Relaxed structures from a DFT study of interstitial Ga near the interface of amorphous HfO2 on amorphous In3GaZn2O8

They can include metastable forms and reference structures, such as a clean host or a free molecule. Learned potentials proposed many of the starting structures, and made any amorphous part.

A periodic cell (Ga11Hf40In30O160Zn20, charge +1), relaxed in HSE06:
261
Lattice="11 0 0 0 11 0 0 0 26.6804" pbc="T T T"
Ga 2.075 5.92 0.013
O 4.039 5.641 0.289
In 1.588 9.216 0.262
O 4.783 0.043 0.568
O 3.392 8.242 0.685
In 9.572 1.631 0.846
Ga 0.599 3.834 0.836
O 10.399 5.332 0.928
O 0.815 1.99 1.021
Zn 5.051 1.83 1.213
O 0.151 7.888 1.164
O 7.399 9.643 1.418
O 6.891 5.251 1.476
O 8.746 7.277 1.55
Zn 6.848 7.38 1.456
In 9.57 9.305 1.813
In 4.803 9.485 1.925
O 0.753 10.165 1.992
Ga 0.669 6.303 2.204
In 3.721 6.513 2.18
Zn 7.231 0.349 2.334
In 1.841 0.901 2.381
In 8.798 5.239 2.362
O 9.24 0.339 2.456
O 1.326 4.352 2.519
O 3.58 2.092 2.588
O 6.505 2.242 2.551
Zn 5.883 4.043 2.552
O 9.329 3.192 2.75
O 5.362 7.609 2.809
O 3.135 10.271 3.074
O 2.038 7.108 3.205
O 4.508 4.981 3.474
O 5.821 10.618 3.543
Zn 3.008 3.673 3.573
O 10.443 6.012 3.634
In 1.511 9.027 3.691
Zn 4.3 0.721 3.913
O 10.238 9.11 3.912
Zn 7.892 2.439 3.97
O 0.675 1.507 4.13
In 0.024 3.752 4.101
O 7.842 5.6 4.258
In 10.041 0.181 4.475
In 5.786 6.573 4.724
In 9.242 7.401 4.712
O 8.088 0.676 4.941
O 7.277 8.079 4.911
O 1.91 3.763 5.191
In 6.669 9.937 5.358
O 3.523 1.356 5.491
O 7.103 3.09 5.676
O 9.809 3.775 5.712
O 3.865 6.899 5.702
O 1.833 9.086 5.715
Ga 8.066 4.675 5.905
In 1.582 1.572 6.166
O 4.734 9.747 6.321
O 10.844 0.201 6.433
In 2.672 5.3 6.401
O 6.298 5.484 6.405
Ga 3.378 8.473 6.54
O 9.885 8.023 6.571
Ga 4.235 0.433 6.936
Zn 0.347 9.272 6.937
In 7.659 1.438 6.952
Zn 5.534 3.577 6.956
O 7.47 10.38 7.214
O 5.589 1.573 7.405
O 8.803 5.399 7.472
O 1.023 5.624 7.532
O 3.873 4.246 7.629
In 10.579 4.086 7.726
O 2.71 0.405 7.91
O 0.875 2.391 7.965
Ga 9.153 7.136 7.961
O 9.108 2.337 8.069
Zn 6.427 6.055 8.223
O 2.897 8.151 8.294
In 10.422 0.665 8.522
O 6.379 4.088 8.85
O 7.536 7.608 8.758
O 0.503 9.818 8.833
Zn 1.489 6.81 9.036
In 7.054 9.713 9.112
O 10.404 7.069 9.311
Zn 5.453 1.342 9.426
Zn 2.198 1.983 9.36
In 2.65 9.864 9.502
O 5.003 10.418 9.579
O 7.32 1.237 9.721
In 4.369 4.488 9.662
O 9.078 10.067 9.731
In 8.056 3.354 9.765
O 10.045 4.281 9.811
O 4.039 2.473 9.937
O 5.319 6.431 9.87
O 2.693 5.716 10.28
Ga 10.518 8.853 10.256
O 10.472 1.239 10.496
O 1.318 8.092 10.711
O 2.344 0.489 10.752
Ga 9.808 5.952 10.801
In 7.038 7.101 11.026
In 3.822 7.245 11.116
In 8.584 0.59 11.233
O 1.692 3.009 11.209
O 8.027 5.301 11.184
O 6.641 9.113 11.16
O 9.169 7.703 11.352
Ga 5.161 10.162 11.549
In 10.649 3.064 11.573
O 3.563 9.187 11.569
Zn 0.782 0.413 11.838
O 8.554 2.717 11.764
In 3.584 1.943 11.953
O 4.082 4.116 12.097
In 2.061 4.835 12.121
O 10.819 9.732 12.102
O 5.444 0.906 12.238
O 10.901 5.271 12.174
O 5.422 6.806 12.568
In 1.347 8.368 12.789
Zn 8.075 4.229 12.894
O 8.083 10.731 13.009
O 10.86 1.552 13.147
In 9.144 8.835 13.104
O 2.61 6.64 13.205
Ga 5.017 5.141 13.262
O 2.654 1.034 13.6
O 5.215 9.88 13.684
O 6.417 4.116 13.787
O 10.722 7.532 13.869
O 1.262 3.98 13.966
Zn 5.885 8.085 14.034
O 7.746 7.779 14.106
Hf 6.388 0.423 14.199
O 9.216 4.636 14.405
Hf 10.991 5.62 14.37
Zn 3.4 10.387 14.376
Zn 9.811 0.774 14.676
Hf 1.21 2.075 14.678
O 2.234 8.803 14.695
O 4.348 5.323 14.997
O 5.228 1.942 15.076
Hf 3.164 7.008 15.328
O 0.534 0.014 15.393
O 8.112 0.427 15.372
Zn 8.29 6.738 15.564
O 10.45 2.47 15.654
Hf 5.847 3.902 15.746
O 4.89 8.022 15.714
O 1.5 5.962 15.836
O 2.484 2.386 16.237
O 5.882 10.779 16.197
O 7.505 2.801 16.348
O 10.008 5.968 16.257
Hf 9.252 3.891 16.416
O 6.991 5.437 16.374
O 3.17 10.697 16.364
Hf 1.358 9.764 16.653
Hf 4.364 1.243 16.818
O 7.63 7.939 17.072
Hf 7.822 0.91 17.286
O 4.692 3.418 17.34
O 2.528 7.84 17.306
O 10.825 8.288 17.326
Hf 5.837 8.971 17.279
O 0.138 4.121 17.59
Hf 0.61 6.395 17.642
O 9.538 10.687 17.628
Hf 2 3.294 17.922
O 8.639 4.644 18.211
O 5.956 1.294 18.289
O 9.229 2.054 18.277
Hf 7.078 6.013 18.342
Hf 9.071 8.821 18.299
O 5.294 7.323 18.393
O 7.276 10.073 18.498
O 1.364 10.627 18.497
O 3.378 1.876 18.68
O 2.178 5.181 18.709
O 4.634 9.792 18.779
O 0.88 2.101 19.079
Hf 3.492 8.069 19.184
Hf 10.493 0.535 19.257
Hf 5.215 2.993 19.401
Hf 10.056 3.651 19.432
O 6.061 4.759 19.398
O 10.658 5.846 19.509
O 8.342 7.19 19.473
O 1.439 7.693 19.734
O 10.117 9.442 19.895
Hf 2.573 0.585 20.074
Hf 6.187 10.97 20.138
O 6.768 2.232 20.501
Hf 1.496 5.749 20.618
O 3.653 6.628 20.589
O 9.886 1.928 20.713
O 8.685 4.446 20.725
O 2.917 9.595 20.737
O 4.519 1.039 20.769
O 0.716 0.119 20.998
O 0.493 3.985 21.034
O 4.247 3.684 21.073
Hf 9.245 6.316 21.124
O 7.908 10.813 21.065
Hf 0.689 9.052 21.177
O 2.281 1.92 21.662
O 5.763 9.581 21.679
Hf 7.448 3.397 21.944
O 0.063 6.955 21.864
Hf 0.332 2.098 22.11
Hf 4.371 5.506 22.127
O 7.936 7.547 22.067
O 6.37 5.109 22.388
O 2.261 5.701 22.507
Hf 7.883 9.512 22.523
Hf 4.083 2.167 22.604
Hf 3.98 9.207 22.631
O 10.033 9.322 22.668
O 1.922 8.614 22.83
O 8.838 5.365 23.047
O 3.885 0.149 23.185
O 6.119 2.275 23.2
O 8.816 2.575 23.229
O 4.769 7.282 23.236
O 4.006 4.055 23.537
O 0.527 0.649 23.72
Hf 1.19 6.931 23.7
Hf 7.201 6.509 23.76
O 0.369 3.179 23.85
O 8.442 10.808 24.144
O 7.086 8.522 24.276
Hf 9.657 4.158 24.496
Hf 10.39 10.142 24.517
Hf 7.448 1.631 24.644
O 3.919 9.18 24.748
O 3.223 2.04 24.815
O 6.035 0.144 24.94
O 10.88 5.881 24.889
O 5.679 5.705 25.049
O 2.683 6.493 25.021
O 0.466 8.428 25.19
Hf 4.013 0.141 25.277
Hf 1.018 1.788 25.403
O 7.924 3.47 25.371
Hf 3.93 4.022 25.501
O 8.324 6.163 25.476
Hf 4.522 7.379 25.49
O 10.559 0.445 26.04
Hf 7.239 9.811 26.007
O 2.147 0.037 26.104
O 9.174 9.041 26.094
O 10.385 3.107 26.174
O 2.011 3.938 26.23
Zn 6.806 4.665 26.336
Hf 9.912 7.079 26.312
O 5.324 3.066 26.45
O 7.83 0.895 26.583
O 5.928 8.27 26.643

A periodic cell (Ga21Hf80In60O320Zn40, charge +3), relaxed in HSE06:
521
Lattice="11 11 0 -11 11 0 0 0 26.6804" pbc="T T T"
O 5.923 8.287 0.097
In -9.261 9.301 0.196
In 1.696 9.264 0.251
O 4.337 16.692 0.292
O 4.428 4.884 0.514
Ga 3.109 6.181 0.478
O -5.897 10.867 0.478
O 5.049 10.868 0.523
O 3.386 8.027 0.606
Ga 0.818 4.071 0.724
O -7.57 8.216 0.682
Ga 0.8 15.084 0.779
In -1.483 1.812 0.917
O -0.469 5.411 0.896
O -0.487 16.421 0.94
O 0.334 7.868 1.05
In -1.412 12.834 0.96
Zn 5.126 12.758 1.093
O 0.42 18.838 1.113
Zn -5.918 12.702 1.16
O -4.006 5.226 1.423
Zn -4.094 7.313 1.405
O -2.139 7.293 1.544
O -3.558 9.605 1.458
O 7.457 9.619 1.517
Zn 6.951 7.481 1.584
O -3.99 16.433 1.561
O -2.096 18.362 1.595
O 2 5.433 1.715
In -1.435 9.403 1.764
In -1.351 20.413 1.76
O 0.719 21.275 1.85
In -6.127 9.397 1.895
O 0.639 10.253 1.862
In 1.881 11.952 1.89
O 0.577 13.588 1.925
O 0.74 2.759 2.021
In 4.746 9.293 1.956
In -9.093 11.996 1.961
O 1.939 16.041 1.976
Zn -5.414 15.23 2.104
In 3.657 17.456 2.07
Zn -3.794 11.419 2.184
In -2.134 5.212 2.306
Ga 0.57 6.563 2.305
O -4.553 13.408 2.348
O 3.57 13.092 2.404
In -2.082 16.263 2.397
Ga 0.748 17.465 2.372
Zn 7.191 11.291 2.466
O -1.807 11.427 2.473
O 9.24 11.409 2.459
O -7.361 13.027 2.518
O 6.437 13.198 2.526
Zn 5.914 15.049 2.466
O -1.815 3.171 2.716
O -5.62 7.542 2.736
O 3.062 10.321 2.815
O -1.833 14.214 2.811
O 5.088 7.393 2.941
O -7.881 10.31 2.863
Zn 3.036 14.757 3.273
O 2.137 18.33 3.258
O 1.794 7.487 3.354
O 5.685 10.538 3.537
O -5.182 10.645 3.452
O 4.597 15.987 3.451
O -0.507 5.862 3.607
In 3.289 6.182 3.597
In 1.52 20.217 3.636
In 1.385 9.429 3.731
O -0.46 16.993 3.657
Zn 4.168 11.736 3.798
O -6.239 15.724 3.806
O -0.85 9.113 3.866
Zn -6.799 11.551 3.884
Zn 7.804 13.439 3.943
Zn -3.398 13.508 3.904
O -0.683 20.153 3.862
In 0.098 3.5 3.98
In 0.033 14.29 4.008
Zn -7.486 14.161 4.128
O -3.09 5.615 4.22
O 0.693 1.383 4.347
O 0.66 12.168 4.287
O -2.964 16.624 4.341
In -1.164 11.156 4.519
In 9.957 11.178 4.489
O 2.054 4.382 4.593
In 6.078 6.484 4.617
In -1.8 7.357 4.644
O 7.393 8.149 4.635
In -5.265 6.563 4.658
In -1.644 18.426 4.663
O 1.872 14.947 4.761
O -3.757 8.072 4.886
O 7.972 11.629 4.876
O -3.088 11.73 4.923
In -4.361 9.937 5.28
In 6.602 9.867 5.318
O -7.523 12.526 5.393
O 3.437 12.2 5.466
O -1.128 3.704 5.61
O 3.601 6.855 5.622
O -9.181 9.407 5.699
O 7.109 14.073 5.66
O -3.892 14.151 5.699
O -1.091 14.64 5.685
O 3.818 17.959 5.665
Ga -2.904 4.647 5.836
O 1.781 9.402 5.765
Ga -2.75 15.598 5.901
O -6.345 9.863 6.126
In 2.616 16.267 6.193
O -4.691 5.484 6.329
O 4.711 9.624 6.319
In -9.522 12.014 6.278
In 1.505 11.997 6.262
O -4.659 16.604 6.42
In 2.538 5.226 6.493
O -1.103 7.845 6.522
Ga -7.671 8.549 6.459
Ga 3.253 8.476 6.499
O -0.453 11.012 6.523
O 10.58 11.012 6.512
O -1.086 18.91 6.569
Ga 4.251 11.348 6.895
Ga -6.727 11.534 6.85
In 7.606 12.38 6.911
Zn 5.516 14.575 6.87
Zn -5.404 14.703 6.93
Zn 0.225 9.157 6.987
In -3.376 12.432 6.954
Zn 0.312 20.166 6.978
O 7.401 10.32 7.178
O -3.635 10.371 7.188
O -2.213 5.267 7.449
O 5.55 12.542 7.359
O -5.43 12.652 7.388
O 3.843 15.264 7.471
O -2.125 16.277 7.495
O 1.052 16.512 7.478
O 3.876 4.234 7.587
O 0.925 5.46 7.626
In -0.494 3.905 7.697
In -0.347 14.945 7.712
O -8.239 11.31 7.818
O 0.843 2.226 7.908
Ga -1.869 7.001 7.932
O 2.742 11.228 7.912
O 0.856 13.177 7.92
O -1.955 2.271 8.046
Ga -1.832 18.023 7.959
O -1.922 13.318 8.069
Zn -4.655 6.034 8.154
O 2.762 8.064 8.219
Zn -4.633 17.101 8.241
O 2.809 19.165 8.185
In -0.717 11.575 8.581
In 10.269 11.553 8.579
O -3.48 7.538 8.709
O -4.642 15.118 8.846
O 6.316 15.06 8.796
O -3.43 18.562 8.754
O 0.493 20.782 8.848
O 0.447 9.751 8.857
Zn 1.495 17.735 8.964
Zn 1.428 6.727 9.078
In -3.983 9.643 9.075
In 7.028 9.655 9.095
O -0.637 7.013 9.303
O -0.569 18.016 9.298
Zn -5.581 12.316 9.414
Zn 5.404 12.303 9.391
Zn 2.136 12.889 9.362
Zn -8.899 12.979 9.379
In 2.591 9.748 9.531
In -8.355 9.801 9.509
In 4.286 15.455 9.53
O -6.01 10.39 9.551
O 5.005 10.37 9.564
In 4.355 4.457 9.655
O -1.988 10.037 9.729
O 9.045 10.029 9.721
O 7.276 12.213 9.709
O -3.714 12.258 9.704
In -2.952 14.361 9.746
In -3.019 3.33 9.758
O -1.014 4.207 9.803
O -5.747 6.411 9.814
O -0.932 15.224 9.807
O 5.291 6.427 9.889
O -7.018 13.444 9.895
O 3.979 13.44 9.88
O 2.652 16.65 10.238
O 2.678 5.669 10.281
Ga -0.54 8.798 10.267
Ga -0.479 19.799 10.257
O -0.592 1.199 10.518
O -0.595 12.185 10.531
O 1.29 8.042 10.714
O 2.304 11.42 10.745
O -8.696 11.456 10.705
O 1.342 19.042 10.691
Ga -1.238 5.892 10.787
Ga -1.182 16.902 10.786
In -4.02 7.043 10.976
In 7.033 7.065 11.044
O -4.373 9.066 11.133
In 3.765 18.174 11.133
O 1.639 2.967 11.186
O -3.021 5.255 11.165
In 3.802 7.173 11.194
O 6.639 9.075 11.158
In -2.508 11.581 11.248
In 8.509 11.566 11.248
O 1.649 13.943 11.195
O -2.971 16.27 11.17
O -1.872 7.655 11.336
O -1.821 18.664 11.334
O -7.434 9.147 11.526
O 3.555 9.139 11.539
Ga -5.844 10.122 11.537
Ga 5.148 10.121 11.53
In -0.411 3.026 11.586
In -0.389 14.016 11.593
O -2.515 2.685 11.768
Zn -10.244 11.387 11.835
Zn 0.741 11.372 11.846
O -2.489 13.701 11.763
In -7.438 12.902 11.921
In 3.551 12.908 11.927
O 4.061 4.078 12.087
In 2.028 4.779 12.116
O -0.222 9.681 12.092
O 4.038 15.059 12.101
In 2.028 15.775 12.101
O -0.187 20.686 12.076
O -0.134 5.228 12.159
O -5.578 11.873 12.213
O 5.415 11.871 12.218
O -0.121 16.228 12.177
O -5.603 6.751 12.538
O 5.428 6.756 12.594
In 1.305 8.329 12.794
In 1.327 19.317 12.776
Zn -2.971 4.2 12.901
Zn -2.943 15.207 12.903
O -2.959 10.698 13.024
O 8.056 10.684 13.018
In -1.901 8.795 13.09
In -1.864 19.799 13.094
O -0.167 1.529 13.15
O 2.608 6.609 13.177
O -0.173 12.51 13.168
O 2.597 17.591 13.159
Ga 4.997 5.087 13.274
Ga 4.956 16.1 13.263
O -8.384 12.009 13.558
O 2.626 12.005 13.588
O -5.806 9.85 13.667
O 5.193 9.852 13.681
O -4.6 15.069 13.795
O 6.381 15.114 13.801
O -0.312 7.487 13.855
O -0.294 18.493 13.861
O 1.238 3.946 13.956
Zn -5.147 8.042 13.985
O 1.235 14.939 13.955
O -3.285 7.761 14.123
O 7.738 7.75 14.107
Zn 5.878 8.062 14.054
Hf -4.637 11.396 14.221
Hf 6.352 11.412 14.194
Zn -7.631 10.367 14.334
O -1.808 4.593 14.404
Hf -0.038 5.58 14.364
Zn 3.376 10.364 14.366
O -1.807 15.604 14.419
Hf -0.032 16.582 14.374
Hf 1.195 2.034 14.689
O -8.769 8.768 14.651
O 2.212 8.773 14.682
Zn 9.791 11.746 14.677
Zn -1.22 11.764 14.711
Hf 1.191 13.046 14.681
O 4.33 5.3 15.003
O 4.31 16.31 15.003
O -5.788 12.916 15.097
O 5.209 12.938 15.082
Hf 3.151 6.986 15.324
O -10.506 10.969 15.377
O 0.499 10.987 15.412
O -2.918 11.425 15.408
O 8.074 11.462 15.355
Hf 3.122 18.004 15.354
Zn -2.729 6.734 15.588
Zn -2.716 17.734 15.586
O -0.555 2.45 15.665
O -6.113 7.971 15.687
O 4.866 8.012 15.727
O -0.56 13.463 15.675
O 1.48 5.951 15.822
Hf -5.158 14.877 15.766
Hf 5.818 14.926 15.763
O 1.476 16.911 15.828
O -1.007 5.951 16.242
O -5.145 10.748 16.187
O 5.866 10.778 16.201
O -8.538 13.407 16.236
O 2.462 13.374 16.24
O -7.894 10.727 16.291
O 3.145 10.692 16.35
O -1.004 16.959 16.264
Hf -1.756 3.868 16.421
O -4.057 5.462 16.405
O -3.508 13.79 16.398
O 7.482 13.821 16.361
Hf -1.759 14.887 16.441
O -4.023 16.428 16.386
Hf 1.346 9.749 16.661
Hf -9.65 9.752 16.674
Hf -6.66 12.204 16.842
Hf 4.336 12.249 16.815
O -3.356 7.936 17.095
O 7.603 7.941 17.09
Hf -5.191 8.921 17.214
O 2.493 7.825 17.306
Hf 5.806 8.984 17.293
Hf -3.204 11.902 17.337
Hf 7.784 11.928 17.27
O -6.308 14.399 17.348
O 4.665 14.42 17.345
O 2.471 18.835 17.27
O -0.211 19.296 17.344
O -0.205 8.281 17.385
O 0.129 4.134 17.595
Hf 0.587 6.384 17.635
O 9.464 10.694 17.647
O 0.105 15.115 17.618
Hf 0.639 17.429 17.643
O -1.495 10.678 17.684
Hf 2 3.317 17.924
Hf 1.971 14.308 17.918
O -2.351 4.676 18.207
O -2.389 15.645 18.242
O -1.788 2.085 18.257
O -5.066 12.259 18.318
O 5.942 12.307 18.29
O -1.774 13.05 18.309
Hf -1.955 19.816 18.317
Hf -3.915 6.025 18.375
O 5.263 7.339 18.404
Hf -1.954 8.814 18.371
Hf -3.944 17.022 18.353
O -5.688 7.382 18.46
O -6.511 9.887 18.535
O -3.773 10.031 18.536
O 7.233 10.074 18.536
O 1.349 10.625 18.499
O -9.745 10.703 18.466
O 2.151 5.208 18.717
O -7.655 12.889 18.667
O 3.362 12.898 18.678
O 2.163 16.174 18.709
O 4.564 9.806 18.751
O 0.855 2.143 19.123
O 0.877 13.109 19.112
Hf 3.47 8.069 19.167
Hf -0.487 11.542 19.258
Hf 10.417 11.567 19.26
Hf -0.954 3.698 19.432
Hf -7.396 8.16 19.414
Hf -5.757 13.993 19.409
Hf 5.196 13.998 19.411
Hf -0.972 14.665 19.448
O 6.064 15.746 19.384
O -5.013 15.818 19.396
O -0.327 5.882 19.54
O -2.646 7.188 19.52
O -0.338 16.894 19.513
O -2.696 18.204 19.513
O 1.43 7.737 19.783
O 1.501 18.727 19.77
O -0.911 20.427 19.916
O -0.963 9.501 20.022
Hf -5.124 10.696 20.036
Hf 2.595 11.605 20.064
Hf -8.564 11.664 20.051
Hf 6.228 11.028 20.151
O 6.778 13.236 20.5
O -4.204 13.398 20.518
O 3.616 6.618 20.586
Hf 1.521 16.791 20.626
O 3.626 17.548 20.637
O -1.194 2.019 20.714
O -2.32 4.504 20.726
Hf 1.51 5.792 20.658
O -6.526 12.03 20.706
O 4.534 12.058 20.748
O 2.93 9.617 20.754
O -8.343 9.729 20.768
O -1.143 12.898 20.764
O -2.282 15.486 20.775
O -5.99 9.051 20.938
O 0.754 11.14 21.003
O -10.43 11.197 21.006
O 0.494 14.99 21.011
O 0.487 4.024 21.056
O 7.951 10.857 21.113
O -6.785 14.694 21.055
O 4.323 14.719 21.135
Hf -1.714 17.358 21.122
Hf -1.694 6.34 21.167
Hf 0.728 9.07 21.241
Hf 0.636 20.076 21.219
O -3.716 10.612 21.401
O 2.325 12.959 21.632
O 5.81 9.615 21.666
O -8.754 12.924 21.677
Hf 7.457 14.435 21.93
O 0.082 17.984 21.889
O 0.127 6.973 21.959
Hf 0.383 13.151 22.05
Hf -3.535 14.435 22.003
Hf 0.283 2.151 22.076
Hf 4.4 5.491 22.092
O -2.949 7.611 22.113
Hf 4.401 16.536 22.221
O -2.986 18.629 22.154
O -4.576 5.185 22.38
O -4.595 16.185 22.402
Hf -6.895 13.143 22.539
O 2.251 16.646 22.522
O 2.32 5.685 22.568
Hf -7.163 9.18 22.631
Hf 3.983 9.284 22.562
Hf 7.851 9.595 22.579
Hf 4.102 13.227 22.635
Hf -2.817 9.538 22.704
O 1.989 8.591 22.844
O -0.791 9.422 22.797
O -0.991 20.389 22.762
O 1.91 19.579 22.87
O -2.11 5.364 23.074
O -6.884 11.093 23.131
O -2.115 16.374 23.084
O 4.705 7.363 23.154
O 3.991 11.177 23.157
O -4.893 13.341 23.227
O 6.149 13.346 23.219
O -2.206 2.642 23.292
O -6.264 7.395 23.279
O -2.262 13.642 23.414
O 4.07 4.071 23.535
O 4.027 15.096 23.613
O 0.504 0.657 23.706
O 0.608 11.699 23.713
Hf -3.695 17.531 23.745
O 0.337 3.231 23.835
Hf -3.718 6.552 23.792
Hf 1.409 6.91 23.835
O 0.335 14.252 23.802
Hf 1.32 17.844 23.816
O 8.41 10.844 24.216
O -3.699 8.578 24.294
O -2.409 10.928 24.274
O 6.849 8.533 24.384
O -7.869 12.94 24.5
Hf -1.329 4.238 24.57
O 3.162 12.978 24.615
Hf -1.364 15.21 24.598
Hf -0.643 21.198 24.594
Hf -0.519 10.291 24.675
Hf 7.457 12.719 24.674
O 3.818 9.292 24.76
O -4.854 11.043 24.829
Hf -3.658 12.747 24.785
O -0.003 5.924 24.907
O -7.241 9.265 24.888
O 6.043 11.234 24.929
O -0.086 16.905 24.928
O -5.235 5.798 24.975
O 5.793 5.836 25.043
O 2.781 17.293 25.044
O 0.603 8.533 25.215
Hf 1.094 12.961 25.244
O 0.514 19.523 25.239
Hf 1.065 1.856 25.26
O 2.946 6.394 25.285
Hf 4.764 7.591 25.258
Hf -6.823 11.233 25.253
Hf 4.069 11.235 25.253
O -2.546 6.149 25.462
Hf -7.03 14.767 25.457
O -2.567 17.237 25.491
O -2.964 3.469 25.556
Hf -6.541 7.38 25.558
O -3.077 14.562 25.603
Hf 3.809 15.266 25.587
O -5.742 13.353 25.98
Hf -3.743 9.84 26.061
Hf 7.176 9.923 26.137
O -0.263 0.537 26.154
O 2.126 3.522 26.224
O -1.713 9.134 26.185
O -0.179 11.612 26.189
O -0.47 14.15 26.231
O -1.824 20.117 26.154
O -0.427 3.094 26.263
Zn -4.317 4.643 26.296
Hf -0.998 7.131 26.301
O 2.095 14.528 26.293
O 5.242 14.071 26.352
Zn -3.999 16.057 26.373
Hf -0.942 18.15 26.365
O 2.366 11.267 26.502
O -8.626 11.398 26.497
O -4.97 8.225 26.573
O 7.863 11.918 26.614
O -3.116 11.924 26.674
